formula	case	functional	remark	result
amorphous In-Ga-O with In:Ga = 1:1	O atom (bonded to 2 In and 1 Ga; 2.90 Å from the defect) at interstitial H (charge -1; as H on metal; nearest metals In at 1.8 Å, In at 2.1 Å, Ga at 2.7 Å, In at 3.2 Å and Ga at 3.4 Å)	DFT (r2SCAN)	not checked against measurements; a learned potential made the glass; usually not the lowest form at this charge; includes a lasting rearrangement of the glass; without the cell's charged background, about 0.2 eV higher per unit of positive charge; with the core hole its sign may differ	initial-state chemical shift of the O 1s binding energy from its mean in the defect-free film -0.69 eV; initial-state chemical shift of the O 1s XPS binding energy from the same atom's defect-free value 0.10 eV
a-InGaZnO4 at a low density of 5.24 g/cm³	O atom (bonded to 3 In and 1 Zn; 2.78 Å from the defect) at interstitial H (charge +1; as a hydroxyl; nearest metals Ga at 2.4 Å, Ga at 2.6 Å, In at 2.8 Å, In at 3.1 Å and Zn at 3.3 Å)	DFT (r2SCAN)	not checked against measurements; a learned potential made the glass; includes a lasting rearrangement of the glass; without the cell's charged background, about 0.2 eV higher per unit of positive charge; with the core hole its sign may differ	initial-state chemical shift of the O 1s binding energy from its mean in the defect-free film 0.04 eV; initial-state chemical shift of the O 1s XPS binding energy from the same atom's defect-free value 0.06 eV
amorphous Ga-Zn oxide (Ga:Zn = 1:2)	O atom (bonded to 1 Ga and 2 Zn; to 1 Ga and 3 Zn without the defect; 3.46 Å from the defect) at interstitial H (charge -1; as a hydroxyl; nearest metals Zn at 2.2 Å, Zn at 2.4 Å, Zn at 2.5 Å, Zn at 2.6 Å and Zn at 2.7 Å)	DFT (r2SCAN)	not checked against measurements; a learned potential made the glass; metals trap two of the electrons, and in HSE06 such forms are almost never as stable as charge +1; includes a lasting rearrangement of the glass; without the cell's charged background, about 0.2 eV higher per unit of positive charge; with the core hole its sign may differ	initial-state chemical shift of the O 1s binding energy from its mean in the defect-free film -0.70 eV; initial-state chemical shift of the O 1s XPS binding energy from the same atom's defect-free value -0.17 eV
amorphous form of In2O3	O atom (bonded to 3 In; to 4 In without the defect; 3.06 Å from the defect) at an O vacancy holding one H (charge +1; as H on metal; the missing O was bonded to 4 In; nearest metals In at 2.0 Å, In at 2.3 Å, In at 2.4 Å, In at 2.8 Å and In at 4.0 Å)	DFT (r2SCAN)	not checked against measurements; a learned potential made the glass; without the cell's charged background, about 0.2 eV higher per unit of positive charge; with the core hole its sign may differ	initial-state chemical shift of the O 1s binding energy from its mean in the defect-free film 0.17 eV; initial-state chemical shift of the O 1s XPS binding energy from the same atom's defect-free value -0.12 eV
amorphous In-Ga-O with In:Ga = 2:1	O atom (neighbours Ga at 1.89 Å (which has 4 O), Ga at 1.95 Å (5 O), In at 2.11 Å (6 O)), no defects, quench #8	DFT (r2SCAN)	not checked against measurements; a learned potential made the glass	initial-state chemical shift of the O 1s binding energy from its mean in the defect-free film 0.27 eV
amorphous mixed oxide of indium, gallium and zinc in the atomic proportions 1:2:1	O atom (bonded to 1 In, 1 Ga and 1 Zn; 2.82 Å from the defect) at interstitial H (charge +1; as a hydroxyl; nearest metals In at 2.6 Å, Zn at 2.7 Å, In at 2.8 Å, Zn at 2.9 Å and In at 3.0 Å)	DFT (r2SCAN)	not checked against measurements; a learned potential made the glass; without the cell's charged background, about 0.2 eV higher per unit of positive charge; with the core hole its sign may differ	initial-state chemical shift of the O 1s binding energy from its mean in the defect-free film -0.41 eV; initial-state chemical shift of the O 1s XPS binding energy from the same atom's defect-free value 0.21 eV
amorphous In-Ga-Zn oxide (In:Ga:Zn = 4:1:1)	O atom (bonded to 4 In; 2.88 Å from the defect) at an O vacancy holding two H (charge +2; as one H on metal and a hydroxyl; the missing O was bonded to 3 In; nearest metals In at 2.1 Å, In at 2.1 Å, In at 2.2 Å, In at 3.0 Å and In at 3.5 Å)	DFT (r2SCAN)	not checked against measurements; a learned potential made the glass; the structure isn't a minimum in HSE06; without the cell's charged background, about 0.2 eV higher per unit of positive charge; with the core hole its sign may differ	initial-state chemical shift of the O 1s binding energy from its mean in the defect-free film 0.27 eV; initial-state chemical shift of the O 1s XPS binding energy from the same atom's defect-free value 0.21 eV
amorphous Ga-Zn oxide (Ga:Zn = 5:1)	O atom (bonded to 4 Ga; 2.83 Å from the defect) at an O vacancy holding two H (charge 0; as two H on metals; the missing O was bonded to 3 Ga; nearest metals Ga at 1.9 Å, Ga at 2.1 Å, Ga at 2.6 Å, Ga at 3.0 Å and Ga at 3.4 Å)	DFT (r2SCAN)	not checked against measurements; a learned potential made the glass; with the core hole its sign may differ	initial-state chemical shift of the O 1s binding energy from its mean in the defect-free film 0.62 eV; initial-state chemical shift of the O 1s XPS binding energy from the same atom's defect-free value -0.16 eV
amorphous In-Zn-O with In:Zn = 1:5	O atom (bonded to 4 Zn; 2.91 Å from the defect) at interstitial H (charge -1; as H on metal; nearest metals Zn at 1.7 Å, In at 1.9 Å, In at 2.8 Å, Zn at 2.8 Å and Zn at 2.9 Å)	DFT (r2SCAN)	not checked against measurements; a learned potential made the glass; usually not the lowest form at this charge; without the cell's charged background, about 0.2 eV higher per unit of positive charge; with the core hole its sign may differ	initial-state chemical shift of the O 1s binding energy from its mean in the defect-free film 0.06 eV; initial-state chemical shift of the O 1s XPS binding energy from the same atom's defect-free value -0.03 eV
amorphous In-Ga-O with In:Ga = 1:2	O atom (bonded to 3 Ga; 3.32 Å from the defect) at an O vacancy (charge 0; the missing O was bonded to 1 In and 3 Ga; nearest metals Ga at 1.6 Å, Ga at 1.7 Å, Ga at 2.3 Å, In at 2.7 Å and Ga at 3.2 Å)	DFT (r2SCAN)	not checked against measurements; a learned potential made the glass; with the core hole its sign may differ	initial-state chemical shift of the O 1s binding energy from its mean in the defect-free film 0.04 eV; initial-state chemical shift of the O 1s XPS binding energy from the same atom's defect-free value -0.18 eV
amorphous mixed oxide of indium, gallium and zinc in the atomic proportions 10:1:1	O atom (bonded to 3 In and 1 Ga; 3.81 Å from the defect) at interstitial H (charge -1; as H on metal; nearest metals In at 1.9 Å, In at 2.1 Å, Ga at 2.3 Å, Ga at 2.6 Å and In at 2.8 Å)	DFT (r2SCAN)	not checked against measurements; a learned potential made the glass; usually not the lowest form at this charge; without the cell's charged background, about 0.2 eV higher per unit of positive charge; with the core hole its sign may differ	initial-state chemical shift of the O 1s binding energy from its mean in the defect-free film 0.55 eV; initial-state chemical shift of the O 1s XPS binding energy from the same atom's defect-free value -0.11 eV
amorphous In-Ga-O with In:Ga = 3:1	O atom (bonded to 3 In and 1 Ga; 2.73 Å from the defect) at two interstitial H from a split H2 (charge 0; as one H on metal and a hydroxyl; the metals nearest to either H are In at 1.9 Å, In at 2.4 Å, Ga at 2.4 Å, In at 2.5 Å and In at 2.9 Å)	DFT (r2SCAN)	not checked against measurements; a learned potential made the glass; with the core hole its sign may differ	initial-state chemical shift of the O 1s binding energy from its mean in the defect-free film 0.33 eV; initial-state chemical shift of the O 1s XPS binding energy from the same atom's defect-free value 0.33 eV
amorphous Ga-Zn oxide (Ga:Zn = 1:1)	O atom (bonded to 1 Ga and 2 Zn; 3.98 Å from the defect) at an O vacancy (charge 0; the missing O was bonded to 2 Ga and 1 Zn; nearest metals Ga at 1.5 Å, Ga at 1.7 Å, Ga at 3.5 Å, Ga at 3.6 Å and Zn at 3.6 Å)	DFT (r2SCAN)	not checked against measurements; a learned potential made the glass; includes a lasting rearrangement of the glass; with the core hole its sign may differ	initial-state chemical shift of the O 1s binding energy from its mean in the defect-free film -0.38 eV; initial-state chemical shift of the O 1s XPS binding energy from the same atom's defect-free value -0.03 eV
amorphous In-Zn oxide (In:Zn = 1:3)	O atom (bonded to 1 In and 4 Zn; 3.37 Å from the defect) at an O vacancy (charge +2; the missing O was bonded to 4 Zn; nearest metals Zn at 1.9 Å, Zn at 2.1 Å, Zn at 2.4 Å, Zn at 2.9 Å and Zn at 2.9 Å)	DFT (r2SCAN)	not checked against measurements; a learned potential made the glass; without the cell's charged background, about 0.2 eV higher per unit of positive charge; with the core hole its sign may differ	initial-state chemical shift of the O 1s binding energy from its mean in the defect-free film 0.02 eV; initial-state chemical shift of the O 1s XPS binding energy from the same atom's defect-free value -0.06 eV
amorphous mixed oxide of indium, gallium and zinc in the atomic proportions 2:3:1	O atom (bonded to 1 Ga and 2 Zn; 3.84 Å from the defect) at an O vacancy (charge +2; the missing O was bonded to 2 Ga and 1 Zn; nearest metals Ga at 1.7 Å, Ga at 2.3 Å, Zn at 2.5 Å, Ga at 3.4 Å and Zn at 3.7 Å)	DFT (r2SCAN)	not checked against measurements; a learned potential made the glass; includes a lasting rearrangement of the glass; without the cell's charged background, about 0.2 eV higher per unit of positive charge; with the core hole its sign may differ	initial-state chemical shift of the O 1s binding energy from its mean in the defect-free film -0.59 eV; initial-state chemical shift of the O 1s XPS binding energy from the same atom's defect-free value -0.11 eV
amorphous In-Ga-Zn oxide (In:Ga:Zn = 1:3:6)	O atom (bonded to 2 Ga and 1 Zn; 3.32 Å from the defect) at two interstitial H from a split H2 (charge 0; as one H on metal and a hydroxyl; the metals nearest to either H are Zn at 1.7 Å, Zn at 1.8 Å, Ga at 2.3 Å, Zn at 2.5 Å and In at 2.7 Å)	DFT (r2SCAN)	not checked against measurements; a learned potential made the glass; with the core hole its sign may differ	initial-state chemical shift of the O 1s binding energy from its mean in the defect-free film 0.49 eV; initial-state chemical shift of the O 1s XPS binding energy from the same atom's defect-free value -0.04 eV